Computed values

Crystal  System  Functional  Remark  Result
an isolated pair of neutral Fe and Br atoms  lowest electronic state found, relative to the separate atoms  scalar-relativistic CCSD(T)  not checked against measurements; less sure, as one determinant describes the pair poorly  interaction energy (1.8 Å apart) -0.220 eV; interaction energy (2 Å apart) -2.076 eV
the aqueous cleavage of the Sn-O bond of Sn(OH)3-OIn(OH)2(H2O) (a cluster model of an oxide of In, Ga, Zn or Sn, such as IGZO or ITO) by H3PO4  3 further explicit waters, etchant at 1 mol/L, a path on which the metal first binds the new group  PBE0-D3(BJ)/SMD//B3LYP-D4  this method missed its lab check; includes the metal's uptake of water; the metal may hold too few waters; forms with a further bridge, which can be much lower, were left out  Gibbs energy of the product complex relative to the separated reactants (25 °C) -92.4 kJ/mol
aqueous [SiF4(H2O)2] complex  octahedral, singlet  ωB97M-V/SMD//B3LYP-D4 with no outer waters  -  HOMO energy -12.655 eV; LUMO energy (may be a diffuse state) 0.641 eV; continuum solvation energy -133.5 kJ/mol; dipole moment 11.39 D
Ta(NtBu)(NEt2)3 adsorbed on bare monoclinic ZrO2(-111)  coverage 0.56 per nm², intact  ωB97M-V//r²SCAN+rVV10  not checked against measurements; at best metastable, as a reacted form is lower in r2SCAN+rVV10  adsorption energy (negative if bound) -3.31 eV